tetragonal Lu$_{2}$FeO$_{4}$ (I4$_{1}$/amd) / r2SCAN+U / E$_{form}$: -3.1 eV atom⁻¹
orthorhombic MnCoSi / DFT (PBE) / calculated band-gap energy: 0.0 eV